Computed values

formula; space group; case; theory; remark; result
hydroxyl-covered wurtzite-type ZnO(0001) bearing 5.6 bridge-bonded OH groups per square nanometer; -; Cl atom (bonded to Zn of the surface) of reacted AlMe2Cl (split into C2H6Al (on O) and Cl (on Zn)), coverage 0.92 per nm²; PBEsol ΔSCF on r²SCAN+rVV10 geometries; "its lab check passed, but had no case like this; the slab has an unscreened polarization field; the slab's own field lowers the top's lines by roughly 0.2 eV against the substrate's; other products may be lower"; core-level Cl 2p3/2 binding energy (from the vacuum level of the adsorbate-free surface, calibrated to one measured line) 201.64 eV
Ni:ZrO₂ in the antipolar Pbca phase, 3.12 cation% Ni, with compensating V_O on 1.56% of O sites; -; stress-free, one quasi-random Zr31NiO63 cell; r²SCAN+rVV10; -; "volume per cation site 33.64 Å³; net spin moment of the cell (from a start with parallel spins) 2 μB"
clean Cu(111); -; "surface Cu atom (bonded to H and 9 Cu, and to Ge of the adsorbate; 0.1 Å above the adsorbate-free surface's top heavy atom; one of 2 alike) beside intact adsorbed Ge2H6, coverage 1.14 per nm²"; PBEsol ΔSCF on r²SCAN+rVV10 geometries; "its lab check passed, but had no case like this; partly dissociated, with a bond stretched by over 18%; at best metastable, as a reacted form is lower"; "core-level Cu 2p3/2 binding energy (from the Fermi level, calibrated to one measured line) 933.19 eV; core-level Cu 2p3/2 binding-energy shift (relative to the substrate's own line) 0.37 eV"
reaction Sb(OH)(g) + e⁻ → Sb⁻(g) + OH(g); -; -; CCSD(T)//ωB97X-D3(BJ); not checked against measurements; thermochemical threshold energy at 0 K 1.99 eV
hexagonal SiC (4H, P6₃mc) with 1.3×10²¹ Bi atoms/cm³ occupying 2.78% of the C positions; -; periodic array of neutral dopants, site beside 4 Si (hexagonal), at the undoped r2SCAN lattice, site symmetry 3m, no spin-orbit coupling; HSE06 on r²SCAN geometries; "not checked against measurements; another form is close in energy, and other methods may prefer it; dopant states pin the Fermi level, so the carrier count is an estimate"; "shift of the conduction band edge on doping (aligned at the host's cores) -0.221 eV; spectral weight kept by the conduction band edge 88 %; share of the conduction band edge on Bi 4.9 %; spin splitting of the conduction band edge (minority minus majority) 0.084 eV"
OH-terminated amorphous HfO₂ (6.7 OH nm⁻²); -; "reaction [C4H10O3Si]H* + HfCp(NMe2)3 → [C4H10O3Si]Hf(C5H5)(NMe2)2* + HNMe2 (HfCp(NMe2)3 = (cyclopentadienyl)tris(dimethylamido)hafnium) at a full inhibitor layer of butyltrihydroxysilane (bound by Si(nBu)(OH)3 + OH* → SiC4H11O3* + H2O; 4.2 per nm²), 1.19 nm² cell, gas at 10 Pa"; transition-state theory on r²SCAN+rVV10; "not checked against measurements; from a constrained structure, not a true saddle; one patch of a glass that a learned potential made; the reference layer relaxed to a lower form; the separated products may be too high; with estimated vibrations"; "log10 of the net rate per site in s⁻¹, ignoring competing reactions (150 °C) -4.6; log10 of the net rate per site in s⁻¹, ignoring competing reactions (250 °C) -5.1; log10 of the net rate per site in s⁻¹, ignoring competing reactions (350 °C) -5.4"
OH-terminated amorphous Al₂O₃ (7.2 OH nm⁻²); -; "reaction MoOF4 → MoOF3* + F* at a full inhibitor layer of (dimethylamino)trimethylsilane (bound by SiMe3(NMe2) + H* → SiC3H9* + C2H7N; 2.7 per nm²), less one molecule per cell,, 1.11 nm² cell"; HSE06-D3(BJ)//r²SCAN+rVV10; "not checked against measurements; one patch of a glass that a learned potential made; the slab has a lower form"; reaction energy (from the separated reactants to the adsorbed products) -1.05 eV
Cl-substituted, OH-terminated amorphous SiO₂ (rearranged, 4.1 OH nm⁻² replaced); -; reaction OH(surface) + 1/2 Cl2(g) → Cl(surface) + 1/2 O2(g) + 1/2 H2(g), 1.45 nm² cell; RPBE//r²SCAN+rVV10; "not checked against measurements; a rebuilt layer, which a real surface needn't reach; one patch of a glass that a learned potential made"; mean reaction energy (from zero up to this coverage) 1.67 eV
amorphous indium zinc oxide with an atomic In:Zn ratio of 1:2; -; "O atom (bonded to 1 In and 2 Zn; to 2 In and 2 Zn without the defect; 3.08 Å from the defect) at interstitial H (charge -1; as H on metal; nearest metals Zn at 1.5 Å, In at 2.2 Å, Zn at 2.5 Å, In at 2.6 Å and Zn at 2.8 Å)"; LAK on r²SCAN geometries; "such values missed their lab check; a learned potential made the glass; usually not the lowest form at this charge; includes a lasting rearrangement of the glass"; quadrupole coupling C_Q of ¹⁷O -2.16 MHz
gas-phase reaction IrH(PF3)4 → Ir(PF3)4 + H; -; -; r²SCAN+rVV10//PBE0-D3(BJ); not checked against measurements; reaction enthalpy at 298 K 335.6 kJ/mol
TiO₂ (structure type: anatase); -; (100) film at -0.5% biaxial strain, space group Imma, the ideal anatase cell's axes; PBEsol; not checked against measurements; "lattice constant a 3.786 Å; lattice constant b 3.751 Å; lattice constant c 9.505 Å; volume per formula unit 33.74 Å³"
interstitial F in amorphous In-Ga-Zn oxide (In:Ga:Zn = 10:1:1); -; at a site where it rests at charge -1 as a fluoride ion, with F bonded to In at 2.16 Å, In at 2.23 Å, In at 2.34 Å, Fermi level at the conduction band minimum, against ½F2; HSE06 (relaxed in HSE06); "a learned potential made the glass; not checked against measurements; one site in one model"; formation energy (charge -1) -2.93 eV
(3-aminopropyl)triethoxysilane adsorbed on TiN(111), with a full layer of O in the places of the next N; -; coverage 0.68 per nm², intact; r²SCAN+rVV10; "an idealized termination; a bond of the surface opens"; "deformation energy of the surface 1.42 eV; deformation energy of the adsorbate 0.32 eV; interaction energy of the deformed adsorbate and surface -3.62 eV; nonlocal dispersion term of the adsorption energy -0.60 eV"
clean Si(001)-(2×1) apart from the reaction site; -; "reaction SnH2* → SnH* + H* (decomposition of an adsorbed fragment; the group's H moves to a surface Si atom that is two bonds from its site) bridging the two atoms of one dimer (Si and Si), 2.36 nm² cell"; RPBE//r²SCAN+rVV10; "r2SCAN+rVV10 missed its lab check on barriers; the path was followed in a higher electronic state"; "activation barrier 0.51 eV; reverse barrier 1.08 eV"
gaseous quartet Rh(CH3)F5; -; -; ωB97X-D3(BJ); "a species has a lower, rearranged form; a species is a high-lying quartet, not what would really form"; dipole moment 4.80 D
reaction of adsorbed N₂H₄ with adsorbed O to give adsorbed NH₂NH and adsorbed OH on Mo(110) pre-covered with 10.7 O atoms per nm²; -; 1.12 nm² cell; rev-vdW-DF2; "not checked against measurements; the layer has a lower arrangement that the search missed"; reaction energy (each species adsorbed separately) -0.26 eV
Nb_Ti at the 180° (110) domain wall in tetragonal PbTiO₃; -; with a and b clamped to SrTiO3, charge +1, defect at (0.5, 0.5, 0.5) of the non-polar parent's cell, one defect per 91 Å² of wall; LDA on r²SCAN+rVV10 geometries; "not checked against measurements; uncorrected for its images' field, which can attract the wall; may not be converged with the cell's length"; "barrier for the wall to step through the defect (easier direction) 0.321 eV; barrier for the wall to step through the defect (harder direction) 0.321 eV; highest overall climb for the wall to pass the defect (easier direction) 0.438 eV; highest overall climb for the wall to pass the defect (harder direction) 0.438 eV"
reaction H2* + Br* → HBr* + H* on Si-terminated C49-TiSi2(021) (axes a < c < b); -; -; RPBE//rev-vdW-DF2; not checked against measurements; reaction energy (each species adsorbed separately) 0.85 eV
HfZrO4; Pc; La on Zr's site, polar orthorhombic phase, Hf and Zr in alternate (001) planes, charge +2, spin 3/2, about C1 symmetry; HSE06; "a lower, rearranged state exists; the ground state is unsure; the defect's images may have set the spin's place"; "net spin on all the Hf atoms -0.04 electrons; net spin on all the La atoms 0.04 electrons; net spin on all the O atoms 3.06 electrons; net spin on all the Zr atoms -0.06 electrons"
fluorinated beta-Ga₂O₃(010), 11.6 F/nm²; -; reaction Ga(HCOO)* + 2 F* → Ga vacancy + GaF2(HCOO)(g) at a top Ga atom (originally bonded to 3 F and 2 O), 1.37 nm² cell; ωB97M-V//r²SCAN+rVV10; "not checked against measurements; the surface is metastable, as it has a lower form"; desorption energy of the etch product 5.53 eV
gas-phase dissociative electron attachment e⁻ + SbH2Et → SbHEt + H⁻; -; -; r²SCAN-D4//ωB97X-D3(BJ); not checked against measurements; thermochemical threshold energy at 0 K 2.06 eV
shorted metal-ferroelectric-metal structure of Pca2_1 Hf₀.₅Zr₀.₅O₂(001) with Mo(110) as top and bottom electrodes; -; 8 cation planes thick, ordered alloy, bcc Mo strained to fit the film, abrupt single-domain model, polarization counted from cubic fluorite, with 1/6 O added for each outermost cation at its top interface, at the top electrode; TASK on r²SCAN+rVV10 geometries; "the same calculation in r2SCAN+rVV10 missed its lab check; includes any change in the interface's bonding"; change in the electron barrier on polarization switching (pointing away from the electrode minus toward it) -0.08 eV
the reaction AlF* → Al* + F* on W(110); -; -; harmonic transition-state theory on RPBE//rev-vdW-DF2; -; "log10 of the forward rate constant in s⁻¹ (200 °C) -1.5; log10 of the forward rate constant in s⁻¹ (300 °C) 0.9; log10 of the forward rate constant in s⁻¹ (400 °C) 2.6; log10 of the backward rate constant in s⁻¹ (300 °C, per site at unit coverages) 10.5; log10 of the reaction probability per collision from the gas (300 °C) 0.0"
gaseous TiCl3(O2CH); -; name: trichloro(formato)titanium; r²SCAN-D4//ωB97X-D3(BJ); not checked against measurements; "vertical ionization energy 10.86 eV; adiabatic ionization energy (the cation is rearranged) 10.29 eV; vertical electron affinity 1.93 eV; adiabatic electron affinity 2.42 eV; anion vertical detachment energy 2.76 eV"